First-principles data

r2SCAN meta-GGA predicts that Sc impurity in NbAl3 in I4/mmm (chemical-potential range limited by precipitation of the pure elements or by vacancies forming spontaneously, without other compounds as competing phases) (remark: this method missed its lab check) has an equilibrium Ea for Al-vacancy-assisted diffusion from the ground-state site, Nb-rich of 3.12 eV and an equilibrium activation energy Q for diffusion via Al vacancies in the Al-rich limit, measured from its lowest-energy site of 5.60 eV.